Task: estimate the HSEsol result for the (001) surface of CrB-type MnB (8.8 Å thick layer) (remark: doubtful: it includes the strain energy of another functional's geometry).
Answer: surface formation energy 2.81 J/m^2

Task: estimate the mBEEF result for Ti4Al5 (space group I4/mmm).
Answer: density of states N(E) averaged over approximately EF ± 0.4 eV 0.730 states/eV per atom